Computed values

formula & space group & method & density [g/cm³] & mean distance to the nearest neighbour [Å] & lattice constant a [Å] & lattice constant c [Å] & mean distance from the Pb site to its first shell of neighbours [Å] \\
\hline
GePbCSn & P3m1 & rev-vdW-DF2 & 7.387 & 2.458 & 3.633 & 16.15 & 2.782 \\